Calculated properties

monoclinic K2HgSiS2Se2 (space group C2, monoclinic) was studied in LDA, where its formation enthalpy equals -0.87 eV atom⁻¹.

monoclinic Bi2AsSe2 (space group C2/m, monoclinic) was studied in PBEsol+SOC (remark: doubtful: it includes the strain energy of another functional's geometry), where its formation enthalpy equals -0.17 eV atom⁻¹.

Within PBEsol, hexagonal Mo6RuAlC4 (space group P-6m2, hexagonal) is found to have a formation enthalpy of -0.04 eV atom⁻¹.

Within MS-PBEl, Ag2NiSi (space group P63/mmc) (remark: doubtful: it includes the strain energy of another functional's geometry) is found to have a formation enthalpy of 0.05 eV atom⁻¹.